Task: estimate the B3LYP result for Cu substituting for Ta in Ca2Ta2O7 (Fd-3m) (1 in 8).
Answer: computed HOMO-LUMO gap 0.203 eV

Q: What does rMS-RPBEl give for TaCu3 (P4/mmm)?
A: The density of electronic states g(E) within roughly 0.4 eV on either side of the Fermi level is 0.591 states/eV per atom.

Q: What does r2SCAN meta-GGA give for Co7Ir(11-20) surface (R-3m, rhombohedral) (d_slab = 5.1 Å) (remark: doubtful: the cells may be in different spin or electronic states, so their differences needn't come from the stated change)?
A: The density of electronic states g(E) within roughly 0.2 eV on either side of the Fermi level is 0.815 states/eV per atom, the near-E_F spin polarization is -58.91 % and the largest on-site spin moment is 2.096 Bohr magnetons.

Q: What does HSE06 hybrid DFT give for Sb substituting for Ge in Ta6AlGe (Pm-3) (1 in 4)?
A: The substitution energy is -0.03 eV.

Q: What does r2SCAN meta-GGA give for Ir3V (Pm-3m, cubic)?
A: The density of electronic states g(E) within roughly 0.4 eV on either side of the Fermi level is 0.575 states/eV per atom.

Task: estimate the HISS result for zincblende BeO(110) surface (d_slab = 8.1 Å).
Answer: computed band gap 8.21 eV
In experiments on bulk BeO (P63mc), the band gap is 10.6 eV.

Task: estimate the DFT-LDA result for Mo3Ta2(110) surface (P4/mmm, tetragonal) (d_slab = 9.0 Å).
Answer: work function Φ 4.44 eV

Q: What does MACE-MPA-0 (machine-learned potential) give for CaO6PdSe(11-20) surface (P312, trigonal) (d_slab = 10.0 Å)?
A: The surface formation energy is 0.99 J/m².

Q: What does PBEsol+SOC give for Pd_Si in beta-cristobalite O2Si (I-42d, tetragonal) (on 1 of 16 sublattice sites)?
A: The net μ_spin per cell is 1.985 Bohr magnetons, the largest on-site spin moment is 0.869 Bohr magnetons and the max. abs. orbital moment on a single atom is 0.019 Bohr magnetons.

Q: What does r²SCAN+D4 give for ordered Hg0.5Zn0.5S0.25Te0.75 (Cm, monoclinic) (remark: doubtful: the gap is so narrow that the bands may be inverted)?
A: The reciprocal of the direction-averaged inverse hole effective mass is 0.111 m_0.

Task: estimate the vdW-DF-C09 result for F6KMnRb(110) surface (F-43m, cubic) (d_slab = 5.9 Å).
Answer: ionization potential (IP) 6.60 eV

Q: What does GGA-PBEsol give for Cl substituting for O (site 3 of 3) in Ba4AgAuO6 (Cmcm) (1 in 12)?
A: The substitution energy is 1.71 eV.